DFT results

compound  space group  functional  formation enthalpy [eV per atom]
Ir1 Mo1 Sr1  P4/nmm  r2SCAN  -0.11
Cd2Hg2STe3  P3m1  r²SCAN+SOC  -0.38